DFT results

At the LDA on r2SCAN+rVV10 geometries level, a shorted capacitor of polar (Pca21) Hf0.5Zr0.5O2 (001) between W(110) electrodes (8 cation planes thick, ordered alloy, bcc W strained to fit the film, abrupt single-domain model, polarization counted from cubic fluorite, with 1/2 O added and 1/2 H added for each outermost cation at its top interface, polarized toward the top interface) (remark: not checked against measurements; includes any change in the interface's reconstruction) shows an energy change from the stoichiometric interface (relative to O2 and H2 at 0 K, uncorrected) of -4.95 eV per OH added.